crystal  symmetry  theory  shortest distance from Mo to its first shell of neighbours [Å]  longest distance from Mo to its first shell of neighbours [Å]
Mo2W2S5Se3  Cm  PBE+D3(BJ)  2.406  2.531